{"compound": "CrAl2FeO6", "space_group": "R3", "method": "Slack's formula on r²SCAN+U's elastic constants", "lattice thermal conductivity at 300 K from the Slack model [W/m-K]": 28.0}
{"compound": "CdHfBr6", "space_group": "P-31c", "method": "r²SCAN+rVV10", "calculated density [g/cm^3]": 5.20, "decomposition energy ΔE_d (compound minus competing phases) [meV per atom]": -1, "E_coh per atom [eV per atom]": 3.49}
{"compound": "GaFeIr2", "space_group": "P4/mmm", "method": "r²SCAN", "formation energy per atom [eV per atom]": -0.33}
{"compound": "barium platinate (BaPtO3)", "space_group": "P6_3mc", "method": "r²SCAN", "calculated density [g/cm^3]": 8.07, "decomposition energy ΔE_d (compound minus competing phases) [meV per atom]": 23, "E_coh per atom [eV per atom]": 4.94}
{"compound": "Ni2TiSc", "space_group": "Fm-3m", "method": "r²SCAN", "B_0 [GPa]": 135}
{"compound": "PtLi2Si3", "space_group": "P6_3/mmc", "method": "r²SCAN", "formation energy per atom [eV per atom]": -0.53}
{"compound": "lithium monoboride (LiB)", "space_group": "Pn-3m", "method": "HSE", "calculated minimum direct band gap [eV]": 1.63}
{"compound": "Al2CuMg", "space_group": "Cmcm", "method": "GGA-PBE", "modulus of rigidity (G) [GPa]": 46.2, "Young's modulus [GPa]": 116}
{"compound": "PtRb2O2", "space_group": "Immm", "method": "HSE", "calculated minimum direct band gap [eV]": 3.37}
{"compound": "SnGaBa", "space_group": "P6_3mc", "method": "r²SCAN", "atomic volume [A^3/atom]": 31.9}
{"compound": "Sc2Ni3Be7", "space_group": "P6/mmm", "method": "r²SCAN", "B_0 [GPa]": 129}
{"compound": "Al2CsF6", "space_group": "R-3m", "method": "HSE", "calculated energy gap [eV]": 5.06}